At the HSE06+D3 level, fcc Pt shows a Pt spin moment of 0.56 μ_B.